DFT results

When Li6Br2ICl3 in P1 is calculated with HSE06 (remark: doubtful: it includes the strain energy of another functional's geometry), the energy of mixing ΔE_mix (reference states: Li₃BrI₂ and Li₃BrCl₂, both in space group Imm2) is 8.371 meV/atom.